Calculated properties

formula, system, functional, remark, result
pristine (-111) facet of m-ZrO2, "C atom (bonded to 3 H and Ga, and to Zr of the surface) of intact adsorbed GaMe3, coverage 0.75 × 10¹⁴ cm⁻²", r2SCAN ΔSCF on r2SCAN+rVV10 geometries, "its lab check passed, but had no case like this", "core-level C 1s binding energy (from the vacuum level of the adsorbate-free surface, calibrated to one measured line) 288.54 eV"
α-cristobalite SiO2(101) with 2.4 OSiMe3 and 2.4 OH per nm², "surface C atom (bonded to 3 H, and to Si of the adsorbate; 1.1 Å below the adsorbate-free surface's top heavy atom) beside reacted SiCl2 (turned into CH3Cl2Si (with CH3 from the slab, on Si)), coverage 0.61 per nm²", HSE06 ΔSCF on r2SCAN+rVV10 geometries, "its lab check passed, but had no case like this; one of several forms of this termination; other products may be lower", "core-level C 1s binding energy (from the vacuum level of the adsorbate-free surface, calibrated to one measured line) 289.00 eV"
amorphous Al2O3 with 7.2 OH per nm², "C atom (bonded to 3 H and C; one of 6 alike) of intact adsorbed Mo(NtBu)2(NMe2)2, coverage 0.45 per nm²", r2SCAN ΔSCF on r2SCAN+rVV10 geometries, "its lab check passed, but had no case like this; one small patch, and a learned potential made the glass; the surface is metastable, as it has a lower form; at best metastable, as a reacted form is lower; a bond of the surface opens", "core-level C 1s binding energy (from the vacuum level of the adsorbate-free surface, calibrated to one measured line) 290.22 eV"
adsorbate-free Mo (110) facet, "C atom (bonded to 3 H and Hf, and to 3 Mo of the surface) of intact adsorbed Hf(MeCp)2Me(OMe), coverage 0.65 × 10¹⁴ cm⁻²", RPBE ΔSCF on r2SCAN+rVV10 geometries, "its lab check passed, but had no case like this; partly dissociated, with a bond stretched by over 18%; at best metastable, as a reacted form is lower", "core-level C 1s binding energy (from the Fermi level, calibrated to one measured line) 284.95 eV"
adsorbate-free Rh (111) facet, "C atom (bonded to 3 H, and to 3 Rh of the surface) of intact adsorbed CH3, coverage 1.01 × 10¹⁴ cm⁻²", RPBE ΔSCF on r2SCAN+rVV10 geometries, -, "core-level C 1s binding energy (from the Fermi level, calibrated to one measured line) 284.10 eV"
adsorbate-free Cu (111) facet, "C atom (bonded to H and 2 C, and to Cu of the surface; one of 2 alike) of intact adsorbed tricarbonyl(1,3-cyclohexadiene)ruthenium, coverage 1.14 × 10¹⁴ cm⁻²", PBEsol ΔSCF on r2SCAN+rVV10 geometries, "its lab check passed, but had no case like this; partly dissociated, with a bond stretched by over 18%; at best metastable, as a reacted form is lower", "core-level C 1s binding energy (from the Fermi level, calibrated to one measured line) 283.83 eV"
pristine bixbyite-type Y2O3(111), "C atom (in C5HF6O2; bonded to H and 2 C) of reacted hexafluoroacetylacetone (enol) (split into C5HF6O2 (on Y) and H (on O)), coverage 0.52 × 10¹⁴ cm⁻²", PBEsol ΔSCF on r2SCAN+rVV10 geometries, "its lab check passed, but had no case like this; other products may be lower; less sure, as electrons probably drifted into a level that the hole pulls down", "core-level C 1s binding energy (from the vacuum level of the adsorbate-free surface, calibrated to one measured line) 290.30 eV"
adsorbate-free Ir (111) facet, "C atom (in C2H5; bonded to 2 H and C, and to Ir of the surface; one of 2 alike) of reacted GaEt3 (split into C2H5Ga (on Ir) and 2 × C2H5 (on Ir)), coverage 0.98 × 10¹⁴ cm⁻²", PBEsol ΔSCF on r2SCAN+rVV10 geometries, "its lab check passed, but had no case like this; other products may be lower", "core-level C 1s binding energy (from the Fermi level, calibrated to one measured line) 283.11 eV"
bare (0001) face of beta-Si3N4, "C atom (bonded to 2 C and Co) of intact adsorbed dicobalt hexacarbonyl tert-butylacetylene, coverage 0.67 × 10¹⁴ cm⁻²", r2SCAN ΔSCF on r2SCAN+rVV10 geometries, "its lab check passed, but had no case like this; the surface is metastable, as it has a lower form; partly dissociated, with a bond stretched by over 18%; at best metastable, as a reacted form is lower; a bond of the surface opens", "core-level C 1s binding energy (from the vacuum level of the adsorbate-free surface, calibrated to one measured line) 288.39 eV"
clean Ge(100)-p(2×2) with buckled dimers, "C atom (bonded to H and 2 C, and to Ge of the surface) of intact adsorbed RuCp2, coverage 0.78 × 10¹⁴ cm⁻²", r2SCAN ΔSCF on r2SCAN+rVV10 geometries, "its lab check passed, but had no case like this; partly dissociated, with a bond stretched by over 18%", "core-level C 1s binding energy (from the vacuum level of the adsorbate-free surface, calibrated to one measured line) 288.97 eV"
hydroxylated (0001) slab of hexagonal La2O3 (OH coverage: 10.0 nm⁻²), "C atom (in C6H17HfN2O; bonded to 2 H, N and C; one of 2 alike) of the adsorbed product of the step O-Hf(NEtMe)3* + H2O → O-Hf(NEtMe)2(OH)* + HNEtMe (earlier: Hf(NEtMe)4 binds at O-H and loses NEtMe as HNEtMe), coverage 0.83 × 10¹⁴ cm⁻²", HSE06 ΔSCF on r2SCAN+rVV10 geometries, "its lab check passed, but had no case like this; one of several forms of this termination; the surface is metastable, as it has a lower form; the product may have lower forms; a little less sure, as it converged slowly", "core-level C 1s binding energy (from the vacuum level of the adsorbate-free surface, calibrated to one measured line) 289.40 eV"
hydroxylated m-HfO2(-111) with terminal and bridging OH coverages of 2.3 and 2.3 nm⁻², "C atom (in CH3Cl2Si; bonded to 3 H and Si) of reacted SiMeCl3 (split into CH3Cl2Si (on Hf and O) and Cl (on Hf)), coverage 0.76 × 10¹⁴ cm⁻²", PBEsol ΔSCF on r2SCAN+rVV10 geometries, "its lab check passed, but had no case like this; other products may be lower", "core-level C 1s binding energy (from the vacuum level of the adsorbate-free surface, calibrated to one measured line) 289.57 eV"
"Si(100)-(2×1), with one Cl on each dimer atom", "C atom (in C13H17HfO; bonded to 3 H and O) of reacted Hf(MeCp)2Me(OMe) (split into C13H17ClHfO (with Cl from the slab, with no bond to the surface) and CH3 (on Si)), coverage 0.42 per nm²", PBEsol ΔSCF on r2SCAN+rVV10 geometries, "its lab check passed, but had no case like this; other products may be lower", "core-level C 1s binding energy (from the vacuum level of the adsorbate-free surface, calibrated to one measured line) 291.22 eV"
adsorbate-free Co (0001) facet, "C atom (bonded to 3 H and N; one of 2 alike) of intact adsorbed HNMe2, coverage 1.19 × 10¹⁴ cm⁻²", PBEsol ΔSCF on r2SCAN+rVV10 geometries, "its lab check passed, but had no case like this", "core-level C 1s binding energy (from the Fermi level, calibrated to one measured line) 285.59 eV"
"Ru(0001)-p(2×2)-O (θ = 1/4, hcp sites)", "C atom (in C6H8Ru; bonded to H, 2 C and Ru; one of 4 alike) of reacted (benzene)(1,3-cyclohexadiene)ruthenium (split into C6H8Ru (on O and Ru) and C6H6 (with no bond to the surface)), coverage 0.99 × 10¹⁴ cm⁻²", RPBE ΔSCF on r2SCAN+rVV10 geometries, "its lab check passed, but had no case like this; other products may be lower", "core-level C 1s binding energy (from the Fermi level, calibrated to one measured line) 284.03 eV"
bare zinc-blende ZnS(110), "C atom (bonded to 3 H and Si; one of 3 alike) of intact adsorbed SiMe3(NMe2), coverage 0.82 × 10¹⁴ cm⁻²", r2SCAN ΔSCF on r2SCAN+rVV10 geometries, "its lab check passed, but had no case like this", "core-level C 1s binding energy (from the vacuum level of the adsorbate-free surface, calibrated to one measured line) 289.78 eV"